First-principles data

Compound; System; Method; Remark; CQ(⁷⁵As) [MHz]
zincblende gallium(III) arsenide; defect pair of a vacant As site and Mg substituting for Ga, charge +1, spin 1/2, about C3v symmetry, nucleus: As with 4 Ga at 2.44 to 2.47 Å, 6.01 Å from the atom with the most spin, mean of 3 alike; PBEsol on HSE06 geometries; "this charge is never the stable one; not fully relaxed; rough, as it's sensitive to the k-mesh"; 15.3